First-principles data

We ran HSE06 on r2SCAN geometries on an In atom (bonded to 5 O; 3.88 Å from the defect) at interstitial H (charge -1; as H on metal; nearest metals Ga at 1.5 Å, Ga at 2.6 Å, Ga at 2.7 Å, In at 2.8 Å and Ga at 3.1 Å) in amorphous In-Ga mixed oxide with a molar In-to-Ga ratio of 1:5 (remark: such values missed their lab check, which had only other elements; a learned potential made the glass; usually not the lowest form at this charge; includes a lasting rearrangement of the glass) and found that its C_Q (e²qQ/h) of ¹¹⁵In is 138 MHz.

When the reaction HCl(g) → Cl(surface) + 1/2 H2(g) on initially unpassivated cobalt (0001) surface with chlorine adsorbed to an areal density of 19.0 atoms/nm² (0.63 nm² surface cell) is calculated with r2SCAN+rVV10 (remark: this method missed its lab check; a lower structure may exist; a rebuilt layer, which a real surface needn't reach), the ΔE<sub>r</sub> averaged over coverage from 0 to this value is -0.82 eV.

When a hexagonal wurtzite Zn<sub>0.67</sub>Mg<sub>0.33</sub>O(0001) slab between the Hf-terminated (111) surfaces of two HfN electrodes shorted together (t = 8 cation layers, cation-ordered alloy (minority species in zigzag chains), HfN (B1) strained to lattice-match the film, monodomain state) is calculated with r2SCAN+rVV10 (remark: not checked against measurements; an interface reacted; carriers spilled into the film in r2SCAN+rVV10, so barriers and fields reflect a pinned band edge, not the interface), the through-thickness electric field in the film (positive along P, negative against it) is -5.1 MV/cm.

When GaSb (space group F-43m, #216) (isotropic in-plane tensile strain, (110) orientation, out-of-plane lattice spacing optimized) is calculated with PBEsol, the in-plane Cauchy stress (σ<sub>1</sub> + σ<sub>2</sub>)/2 under 0.8% biaxial strain is 0.87 GPa, the in-plane Cauchy stress (σ<sub>1</sub> + σ<sub>2</sub>)/2 under 2% biaxial strain is 2.09 GPa, the in-plane Cauchy stress (σ<sub>1</sub> + σ<sub>2</sub>)/2 under 4% biaxial strain is 3.88 GPa, the in-plane Cauchy stress (σ<sub>1</sub> + σ<sub>2</sub>)/2 under 6% biaxial strain is 5.39 GPa, the in-plane Cauchy stress (σ<sub>1</sub> + σ<sub>2</sub>)/2 under 8% biaxial strain is 6.56 GPa and the in-plane Cauchy stress (σ<sub>1</sub> + σ<sub>2</sub>)/2 under 10% biaxial strain is 7.42 GPa.

When gaseous Cr(C2Me2)(CO)4 (name: (2-butyne)tetracarbonylchromium) is calculated with ωB97M-V//ωB97X-D3(BJ) (remark: not checked against measurements; far from the other functionals), the adiabatic ionization energy is 7.07 eV.

When a substitutional Si impurity at the In site adjacent to the P vacancy in zincblende InP (charge +1, Cs symmetry, local vibrational mode: the 5th highest of 5, in a phonon gap) is calculated with r2SCAN (remark: its lab check passed, but had no case like this), the vibrational frequency in the harmonic approximation is 186 cm^-1.

When the gas-phase abstraction Co(EtCp)2 + CH3 → Co(cyclo[C(CH2CH2)CHCHCHCH])(EtCp) + CH4 is calculated with ωB97X-D3(BJ), the bond length r(C–H) (reactant 1, reacting bond) is 1.10 angstrom, the C–H Mayer bond order in the first reactant (reacting bond) is 0.97, the first reactant's Hirshfeld charge on cobalt is 0.11 e and the reaction-centre C charge in the first reactant by Hirshfeld partitioning is -0.12 e.

When an In atom (bonded to 5 O; 2.66 Å from the defect) at an O vacancy (charge +2; the missing O was bonded to 4 In; nearest metals In at 1.7 Å, In at 2.5 Å, In at 2.7 Å, In at 2.7 Å and Zn at 3.5 Å) in amorphous In-Zn oxide (In:Zn = 1:1) is calculated with r2SCAN (remark: not checked against measurements; a learned potential made the glass; the structure isn't a minimum in HSE06; without the cell's charged background, about 0.2 eV higher per unit of positive charge; with the core hole its sign may differ), the initial-state In 1s core-level shift (CLS) from the mean In binding energy in the defect-free film is 0.46 eV and the initial-state In 1s core-level shift (CLS) from the same atom's binding energy in the pristine structure is 0.02 eV.

We ran r2SCAN+rVV10 on the band of the Si-O stretch of OH bonded to Mo and Si (mixed with the bend of OH bonded to Si; motion of the slab's own bonds; 2 modes per cell) at the reacting site after the step Mo(CO)6 → Mo(CO)5* + CO on α-cristobalite SiO<sub>2</sub>(101) slab bearing 4.9 single silanols (≡Si-OH) per square nanometer of surface (cell area 1.6 nm²) (remark: such values missed their lab check in r2SCAN+rVV10; the product may have lower forms) and found that its lowest harmonic normal-mode frequency within the band is 883 cm^-1 and its harmonic wavenumber of the highest mode in the band is 889 cm^-1.

We ran r2SCAN with HSE06 band edges on Fe on Ti's site in Pb2ZrTiO6 (space group R3m) (remark: this method missed its lab check on levels) and found that its no-phonon line energy for electron trapping by the defect in charge state +1 is 2.88 eV, its Franck–Condon relaxation energy on electron trapping by the +1 charge state is 1.02 eV, its average vibrational quantum for electron capture by a centre of charge +1 is 73 meV, its classical ΔE<sub>b</sub> for nonradiative electron capture at charge +1 is 0.85 eV and its 300 K emission peak width (FWHM) for capture of a CBM electron by the +1 charge state is 0.68 eV.

When single-layer SnS-type Ge<sub>2</sub>STe with upper Ge/S and lower Ge/Te atoms (optimized after seeding polar displacements) is calculated with r2SCAN (remark: not checked against measurements; the polarization's branch is taken from another method; another form is lower than the polar one), the 2D in-plane polarisation is 490 pC/m and the effective charge per metal atom averaged over the polar displacement is 4.5 e.

When Zn on Si's site next to interstitial Cr in diamond cubic Si (space group Fd-3m) (charge -1, spin 5/2, about C3v symmetry, nucleus: Cr with 1 Zn at 2.48 Å and 9 Si at 2.51 to 2.78 Å, part of the defect and with the most spin) is calculated with r2SCAN on HSE06 geometries, the Voronoi atomic spin population ρ is 3.648 electrons.

When Mo(CO)<sub>2</sub>(a) → Mo(CO)(a) + CO(a) on carbon-precovered molybdenum (110) at 11.6 C nm⁻² (surface cell area 1.12 nm²) is calculated with RPBE//rev-vdW-DF2 (remark: the layer has a lower arrangement that the search missed; the surface itself rearranges; counts from the reactant's rearranged layer; the search may have missed a lower arrangement of the layer; may include a further rebuilding of the surface; the clean surface's value is doubtful), the transition-state energy relative to that on the clean surface, both referenced to the gas phase is 0.04 eV.

We ran HSE06 on r2SCAN geometries on an In atom (bonded to 5 O; 3.76 Å from the defect) at an O vacancy holding one H (charge -1; as H on metal; the missing O was bonded to 1 In and 3 Ga; nearest metals In at 1.5 Å, Ga at 1.7 Å, Ga at 2.1 Å, Ga at 2.7 Å and Ga at 3.0 Å) in amorphous In-Ga mixed oxide with a molar In-to-Ga ratio of 1:1 (remark: such values missed their lab check, which had only other elements; a learned potential made the glass; metals trap two of the electrons, and in HSE06 such forms are almost never as stable as charge +1; includes a lasting rearrangement of the glass) and found that its C_Q (e²qQ/h) of ¹¹⁵In is -113 MHz.

We ran optB88-vdW//rev-vdW-DF2 on the reaction chd* → cyclo[CH2CHCHCHCHCH]* + H* on Ir(111) precovered with 1.9 (Cp) per nm² (1.61 nm² cell, chd: 1,3-cyclohexadiene) (remark: the same calculation in rev-vdW-DF2 missed its lab check on clean surfaces' barriers; the layer has a lower arrangement that the search missed) and found that its activation barrier relative to the adsorbed reactant is 0.71 eV.

We ran r2SCAN on a substitutional Re impurity at the Zr site in ZrB<sub>2</sub> (space group P6/mmm, #191) and found that its Bader charge on Re is 0.47 e, its μ(Re) is 0 Bohr magnetons, its relaxation volume is -6.5 Å³, its d<sub>min</sub>(Re-B) is 2.52 angstrom and its d<sub>min</sub>(Re-Zr) is 3.15 angstrom.